Within PBEsol+U, CuNiGe3O8 [Cm] (remark: doubtful: it includes the strain energy of another functional's geometry) is found to have a mixing energy relative to Ni$_2$Ge$_3$O$_8$ and Cu$_2$Ge$_3$O$_8$ in the C2/m structure of 0.367 meV/atom.